Calculated properties

Hf3Mo2Ag (P4/mmm, no. 123) was studied in r²SCAN, where its avg. Bader charge (Hf) equals 1.13 e, its avg. Bader charge (Mo) equals -1.15 e and its avg. Bader charge (Ag) equals -1.10 e.
CaNp4O12 (C2/m, no. 12) was studied in r²SCAN+U, where its avg. Bader charge (Ca) equals 1.63 e, its avg. Bader charge (Np) equals 2.83 e and its avg. Bader charge (O) equals -1.08 e.
Within r²SCAN, Hf2AgGa3 (Cm, no. 8) is found to have an avg. Bader charge (Hf) of 1.39 e, an avg. Bader charge (Ag) of -0.89 e and an avg. Bader charge (Ga) of -0.63 e.
Within r²SCAN, YPd2GeSi (I4mm) is found to have an avg. Bader charge (Y) of 1.78 e, an avg. Bader charge (Pd) of -0.76 e, an avg. Bader charge (Ge) of -0.46 e and an avg. Bader charge (Si) of 0.19 e.
C21H28N2O6 (P1, no. 1) was studied in r²SCAN+rVV10, where its avg. Bader charge (C) equals 0.33 e, its avg. Bader charge (H) equals 0.09 e, its avg. Bader charge (O) equals -1.15 e and its avg. Bader charge (N) equals -1.32 e.
Pd4Cu3Te (Fmmm, no. 69) was studied in r²SCAN, where its avg. Bader charge (Pd) equals -0.26 e, its avg. Bader charge (Cu) equals 0.24 e and its avg. Bader charge (Te) equals 0.32 e.
Within r²SCAN, Mg2IrPt (Fm-3m, no. 225) is found to have an avg. Bader charge (Mg) of 1.62 e, an avg. Bader charge (Ir) of -1.62 e and an avg. Bader charge (Pt) of -1.62 e.
Ca5Sn2As6 (Pbam, no. 55) was studied in r²SCAN+rVV10, where its avg. Bader charge (Ca) equals 1.43 e, its avg. Bader charge (Sn) equals 0.61 e and its avg. Bader charge (As) equals -1.40 e.
Within r²SCAN, Ta2ReBe2 (P4/mbm, no. 127) is found to have an avg. Bader charge (Ta) of 0.86 e, an avg. Bader charge (Re) of -2.73 e and an avg. Bader charge (Be) of 0.94 e.
Within r²SCAN, AgGa8Al2 (P4/mmm, no. 123) is found to have an avg. Bader charge (Ag) of -0.25 e, an avg. Bader charge (Ga) of -0.14 e and an avg. Bader charge (Al) of 0.70 e.
Within r²SCAN, ScAuSi (P21/m) is found to have an avg. Bader charge (Sc) of 1.58 e, an avg. Bader charge (Au) of -1.15 e and an avg. Bader charge (Si) of -0.43 e.
Within r²SCAN, PtCu2Au (Pmmm, no. 47) is found to have an avg. Bader charge (Pt) of -0.46 e, an avg. Bader charge (Cu) of 0.38 e and an avg. Bader charge (Au) of -0.31 e.